| Formula | Case | Theory | Remark | Result |
|---|---|---|---|---|
| O interstitial near the o-HfO$_2$(100)/a-SiO$_2$ interface | 1.2 Å from interface 1 in a-SiO$_2$, bonded to 2 O for q = +2 and to 1 Hf + 1 Si for q = -2 | HSE06 | one site in one model; the defect moves or rebonds away from this site; its depth differs with its charge | spin-only total magnetic moment of the supercell, charge state +2 0.00 μB; shortest bond distance from the O atom, to a neighboring O, charge state +2 1.398 Å; intrinsic atomic orbital (IAO) partial charge of O in charge state +2 0.01 e |
| an O vacancy in amorphous In-Ga-Zn oxide (In:Ga:Zn = 3:1:2) | 168-atom sample no. 3 | HSE06 (relaxed in HSE06) + transition-state theory with r2SCAN prefactors | a learned potential made the glass; not checked against measurements; corrected for the glass's own relaxation | log10 D$_0$ (cm²/s), q = +2, 100–400 °C -1.3 |